Calculated properties

rev-vdW-DF2 gives YSc3B8 in P6/mmm a D(E) averaged from about 0.4 eV below to about 0.4 eV above EF of 0.306 states/eV per atom.